Simulation summary

crystal  symmetry  case  theory  remark  result  lab value
FePdB  Ima2  -  PET-OMat-S (machine-learned potential)  -  lowest ω_opt(Γ) (< 0 if imaginary) -189.4 cm-1  -
Th2S3-type Ti2O3  Pnma  +3% biaxial strain parallel to (001)  WC  doubtful: the gap is so narrow that the bands may be crossed or inverted  calculated lowest direct bandgap 0.195 eV  -
normal spinel Mg2TiO4  Fd-3m  2.5 GPa  rigid-ion Morse (force field)  -  volume per atom 10.6 A^3/atom  -
ZnSiN2  R3m  using the ZnGeN2 cell parameters  LDA  -  mean distance to the closest neighbouring atom 1.806 Å; average Si-site bond length (4 nearest neighbors) 1.862 Å  -
GeSi3O8  P321  -1% biaxial strain parallel to (0001)  PBEsol  -  strain energy 0.864 meV atom⁻¹; mean in-plane normal stress in the tension-positive convention -0.658 GPa  -
Pb3HfZr2O9  P3m1  -  LAK  -  ΔE_f -2.87 eV/atom  -
Cr2SSe  P4mm  -  LDA  -  total magnetic moment per atom 0.15 Bohr magnetons per atom  -
Ti3PtSi4  Pm  -1.6% biaxial strain parallel to (001)  MACE-MPA-0 (machine-learned potential)  -  strain energy 3.605 meV atom⁻¹; mean in-plane normal stress in the tension-positive convention -2.293 GPa  -
Gd2O3  P6/mmm  -  PBE  -  largest single-site spin moment (m_max) 7.009 μB  -
Zn2SSe  P3m1  -3% biaxial strain parallel to (0001)  MS2  -  calculated lowest direct bandgap 1.683 eV  -
ZnSiO3  Imm2  -  PBEsol  -  ΔE_f -2.20 eV/atom  ZnSiO3 (phase not stated): formation enthalpy -1262 kJ/mol
InB2N3  P63/mcm  -  rev-vdW-DF2  -  calculated band gap 2.32 eV  -
NaCl-type SrO  -  -  PBEsol  -  total (electronic + ionic) dielectric constant 19.4  static permittivity 13.1 (rocksalt)
Ge3Si3N8  P-6  5 GPa  PBE  -  calculated lowest direct bandgap 3.254 eV  -
HfTi2IrSi4  Pm  +1.2% biaxial strain parallel to (001)  MACE-MPA-0 (machine-learned potential)  -  strain energy 2.361 meV atom⁻¹; mean in-plane normal stress in the tension-positive convention 2.084 GPa  -
CdTeMoO6  -  atomically thin sheet  PBEsol  -  conduction-band effective mass 1.04 m0  -
Ga3Al2InN6  P31m  -  PET-OMat-S (machine-learned potential)  -  ΔE_f -0.73 eV/atom  -
La2ScTiO6  P4/mmm  3 GPa  PBE  doubtful  total magnetic moment per atom 0.04 Bohr magnetons per atom  -
IrCoNiAl3  P4mm  -  PET-OMat-S (machine-learned potential)  without LO-TO splitting  maximum zone-center phonon frequency (no LO-TO splitting) 404 cm-1  -
FeIr2Ni  P4/mmm  -  r²SCAN  not the ground state  total magnetic moment per atom 1.05 Bohr magnetons per atom  -
CoAl  P2/m  -  WC  -  calculated band gap 0.00 eV  CoAl (Pm-3m): band gap 0 eV (metallic, no gap)
In3NAs2  P3m1  -  WC  -  DOS within ~0.2 eV of E_F 0.133 states/eV per atom  -
ZnSn2O3  -  atomically thin sheet  r²SCAN  -  ionisation energy 5.26 eV  -
Hf3SnS8  -  atomically thin sheet, using the SnPt3S8 cell parameters  LDA  -  calculated band gap 0.00 eV  -
Sc2V2GeSi  P4mm  -  r²SCAN  -  DOS within ~0.2 eV of E_F 0.565 states/eV per atom; spin polarization P close to the Fermi level 27.46 %; largest single-site spin moment (m_max) 0.220 μB  -
WMo5N6  C2/m  -  PBEsol  without LO-TO splitting  maximum zone-center phonon frequency (no LO-TO splitting) 633 cm-1  -
V2C  Fd-3m  -  PBEsol  -  ΔE_f -0.44 eV/atom  V2C (phase not stated): formation enthalpy -147.5 kJ/mol (298 K)
In6GaAlN8  Pm  at 3 GPa  GFN1-xTB (tight binding)  -  volume per atom 15.6 A^3/atom  -
Sr2MgWO6  I4/m  -2% biaxial strain parallel to (001)  r²SCAN  -  strain energy 8.064 meV atom⁻¹; mean in-plane normal stress in the tension-positive convention -5.363 GPa  -
PbTl2GeTe2  -  atomically thin sheet, +1.2% uniaxial strain along the shortest lattice vector  PBEsol  -  mean distance to the closest neighbouring atom 2.787 Å; thickness between the outermost atoms 9.159 Å; shortest Tl nearest-neighbour distance 2.657 Å; maximum first-shell bond length around thallium 2.909 Å; resulting in-plane strain in the transverse direction -0.360 %  -
W2MoSi6  C222  uniaxial strain ε = +3% along [100]  PBEsol  -  maximum first-shell bond length around molybdenum 2.690 Å; average lateral strain -0.534 %  -
Mo2SSe3  -  atomically thin sheet, ε = +3% along the shortest lattice translation, zero transverse strain  LAK  doubtful  ionisation energy 5.50 eV  -